Computed values

scalar-relativistic ωB97M-V run on isolated neutral Fe–Ni atom pair, lowest electronic state found, classical scattering by the repulsive part of the potential, by centre-of-mass energy (remark: not checked against measurements) finished: momentum-transfer cross section at 100 eV = 3.11 Å², momentum-transfer cross section at 300 eV = 1.93 Å², momentum-transfer cross section at 1000 eV = 1.05 Å², momentum-transfer cross section at 3000 eV = 0.558 Å²
scalar-relativistic Hartree-Fock run on isolated neutral He–Ru atom pair, lowest electronic state found, classical scattering by the repulsive part of the potential, by centre-of-mass energy (remark: not checked against measurements) finished: momentum-transfer cross section at 100 eV = 1.55 Å², momentum-transfer cross section at 300 eV = 0.799 Å², momentum-transfer cross section at 1000 eV = 0.332 Å², momentum-transfer cross section at 3000 eV = 0.117 Å²